PBEsol gives GeLiLuNi (F-43m) a lowest optical phonon at the zone centre (negative if imaginary) of 162.9 cm⁻¹ and a birefringence (extraordinary less ordinary index) of 0.000.
r2SCAN gives C3Ga3Sc (P63/mmc) a lowest optical phonon at the zone centre (negative if imaginary) of 77.43 cm⁻¹.